[DFT-PBEsol] Y3Ni2Ag3 (P-62m), +1% biaxial strain in the (0001) plane: calculated band gap = 0.00 eV
[hybrid DFT (HSE06)] Fe2 Ni1 Sn1 (No. 123), at the lattice parameters of Ir2NiSn: calculated band gap = 0.00 eV
[DFT-PBEsol] L10 TiIr, +1.6% strain along the [110] axis, no transverse cell relaxation: calculated band gap = 0.00 eV; vs lab value: unstrained TiIr (phase not stated): band gap 0 eV (a metal, no gap)
[r2SCAN+D3(BJ)] In1 S1 (No. 194), at a pressure of 8 GPa: calculated band gap = 1.46 eV; vs lab value: In1 S1 (orthorhombic, Pnnm) at ambient pressure: band gap 2.07 eV (4.2 K)